the reaction of gaseous BHBr2 with BH3 to give two molecules of BH2Br was studied in ωB97X-D3(BJ), where its product B-H bond length (bond formed by the reaction) equals 1.19 angstrom, its BO_Mayer(B–H) of the new bond in the product equals 0.98, its product B-Br bond length (bond formed by the reaction) equals 1.89 angstrom, its BO_Mayer(B–Br) of the new bond in the product equals 1.34 and its Hirshfeld charge of the boron atom in the product equals 0.15 e.